DFT results

With r2SCAN, we obtain for Ag3BO3 (R-3c) a constant-volume specific heat capacity at 298 K of 0.344 kJ/(kg K). With r2SCAN+rVV10, we obtain for PdSnSe₃ (C2/m, No. 12) (T/K = 300) a median mean free path Λ of thermal energy carriers of 32 nm, a median v_g (heat carriers) of 1.9 km s⁻¹ and a median lifetime of heat-carrying phonons of 14 ps. With r2SCAN, we obtain for Ba₃SrMo₄O₁₆ (P1, No. 1) (remark: signs depend on the cell's orientation) an ionic contribution to the Pockels coefficient r33 of 0.18 pm/V, an ionic contribution to the Pockels coefficient r61 of -0.18 pm/V, an ionic contribution to the Pockels coefficient r12 of -0.15 pm/V, an ionic contribution to the Pockels coefficient r23 of -0.14 pm/V, an ionic contribution to the Pockels coefficient r42 of -0.13 pm/V and an ionic contribution to the Pockels coefficient r22 of 0.11 pm/V. With r2SCAN+rVV10, we obtain for AlGeTe₃ (P-31m, No. 162) (remark: without LO-TO splitting) a highest optical phonon frequency at Γ of 293 cm⁻¹.